[HSE06 ΔSCF on r2SCAN+rVV10 geometries] OH-terminated α-cristobalite SiO₂(101) bearing 4.9 single Si–OH groups per square nanometer, Si atom (in C2H8NSi; bonded to 2 H and N, and to O of the surface) of the adsorbed product of the step O-SiH(NMe2)2* → O-SiH2(NMe2)* + MeN=CH2 (earlier: SiH(NMe2)3 binds at O-H and loses NMe2 as HNMe2), adsorption density 0.61 nm⁻² (remark: not checked against measurements; the product may have lower forms): core-level Si 2p3/2 binding-energy shift (relative to Si bonded to H and 3 N in gaseous SiH(NMe2)3) = 1.39 eV
[PBEsol ΔSCF on r2SCAN+rVV10 geometries] F/a-Al₂O₃ at 7.2 F atoms nm⁻², Si atom (bonded to 4 F, and to O of the surface) of intact adsorbed SiF4, adsorption density 0.90 nm⁻² (remark: not checked against measurements; one small patch, and a learned potential made the glass; the surface is metastable, as it has a lower form; at best metastable, as a reacted form is lower; a bond of the surface opens): core-level Si 2p3/2 binding-energy shift (relative to Si bonded to 4 F in gaseous SiF4) = -0.85 eV
[PBEsol ΔSCF on r2SCAN+rVV10 geometries] hydroxylated (-111) surface of monoclinic HfO₂ with 2.3 terminal and 2.3 bridging OH groups per nm², Si atom (in C3H7Cl2Si; bonded to C and 2 Cl, and to 2 O of the surface) of the adsorbed product of the step O-H* + Si(nPr)Cl3 → O-Si(nPr)Cl2* + HCl, adsorption density 0.76 nm⁻² (remark: not checked against measurements; the product may have lower forms): core-level Si 2p3/2 binding-energy shift (relative to Si bonded to C and 3 Cl in gaseous Si(nPr)Cl3) = -2.03 eV
[RPBE ΔSCF on r2SCAN+rVV10 geometries] (2×2)-O_hcp/Ru(0001) at θ_O = 0.25, Si atom (in Cl4Si2; bonded to 2 Cl and Si, and to O of the surface) of reacted Si2Cl6 (split into Cl4Si2 (on O and Ru) and 2 × Cl (on Ru)), adsorption density 0.99 nm⁻² (remark: not checked against measurements; other products may be lower): core-level Si 2p3/2 binding-energy shift (relative to Si bonded to 3 Cl and Si in gaseous Si2Cl6, after adding the adsorbate-free surface's work function) = -2.62 eV